Calculated properties

Nb₂W₈Mo(001) surface (No. 12), 13.7 Å thin film
functional: r²SCAN+SOC
workfunction: 3.89 eV

LiBa₅Nb₄O₁₅ (No. 166), neutral V_O center (site 3 of 3), simulation box of 25 atoms
functional: r²SCAN+rVV10
density of states N(E) averaged over approximately EF ± 0.4 eV: 0.212 states/eV per atom

silica(001) surface (No. 14), 12.3 Å thin film
functional: r²SCAN
EA: 2.24 eV
measured: SiO2 (amorphous): electron affinity 0.9 eV (300 K, approximate)

Ba₂Au₃AgGa₄ (No. 21), Cs_Ba center, site fraction 1/6
functional: GGA-PBEsol
density of states N(E) averaged over approximately EF ± 0.4 eV: 0.531 states/eV per atom

W₂AgCuAl₈ (No. 149), Ta_W center (next to 9 Al and 3 Cu), site fraction 1/6
functional: HSE06
density of states N(E) averaged over approximately EF ± 0.4 eV: 0.364 states/eV per atom

La₂BiS (No. 166), Se_S center, 25% Se substitution
functional: r²SCAN
a-axis length: 4.464 Å
length of lattice vector c: 21.81 Å
mean dopant-site bond length (CN = 6): 3.092 Å
change in average atomic volume: 1.357 %

IrPt(001) surface (No. 141), 7.8 Å thin film
functional: r²SCAN
remark: doubtful
density of states N(E) averaged over approximately EF ± 0.2 eV: 1.211 states/eV per atom

RhCo₈(100) surface (No. 139), 14.9 Å thin film
functional: GGA-PBEsol
workfunction: 4.55 eV

Mg2LaPt (Cmcm)
functional: r²SCAN
E_form: -0.75 eV per atom

Zr5Fe4Rh (P4/mmm), (110) surface, 4.5 Å film
functional: r²SCAN
density of states N(E) averaged over approximately EF ± 0.2 eV: 0.966 states/eV per atom
spin polarisation in the vicinity of the Fermi level: -39.98 %
maximum local spin moment: 2.531 μB

Ba4Sr2Ca3 (C2/m), (001) surface, 9.9 Å film
functional: HSE06
workfunction: 2.32 eV

TaMo8 (I4/mmm)
functional: SevenNet-0 (machine-learned potential)
E_form: -0.09 eV per atom

SrYGa₄(100) surface (No. 119), 6.3 Å thin film
functional: HSE06
density of states N(E) averaged over approximately EF ± 0.2 eV: 0.561 states/eV per atom

KNaPH (P3m1), (11-20) surface, 9.9 Å film
functional: MACE-MPA-0 (machine-learned potential)
surface energy σ: 0.39 J m-2

ScGaAl₄N₆ (No. 156), neutral V_Al center (site 3 of 4), simulation box of 36 atoms
functional: TASK
total magnetic moment per cell: 2.987 μB
maximum local spin moment: 0.624 μB

Sc3S4 (Cmmm)
functional: r²SCAN
density of states N(E) averaged over approximately EF ± 0.4 eV: 0.284 states/eV per atom